Calculated properties

dissociation of adsorbed NH₃ into adsorbed NH₂ and H on O-precovered Mo(110) (10.7 O atoms per nm²), lateral cell area: 1.12 nm²; r2SCAN+rVV10//rev-vdW-DF2 (remark: the same calculation in rev-vdW-DF2 missed its lab check on clean surfaces' barriers; the layer rearranges into a lower form than its reference; the layer has a lower arrangement that the search missed; the barrier may be too high, as the path starts above the reactants' lowest state); reverse activation barrier from the separately adsorbed products 1.60 eV